Computed values

| Compound | Case | Method | Remark | Apparent activation energy relative to the gas-phase reactant [eV] |
|---|---|---|---|---|
| MoCl5* → MoCl4* + Cl* on Mo(110) precovered with 10.7 H/nm² | 1.12 nm² surface supercell | r2SCAN+rVV10//rev-vdW-DF2 | the same calculation in rev-vdW-DF2 missed its lab check on clean surfaces' barriers; the saddle has no imaginary mode on a rigid slab; the layer rearranges into a higher form than its reference, and a lower one may exist | -5.17 |
| cyclo[C(CH2CH3)CH2CH2CH2CH]* + * → cyclo[C(CH2CH3)CH2CH2CHCH]* + H* over Ru(0001) | - | RPBE//rev-vdW-DF2 | - | 0.62 |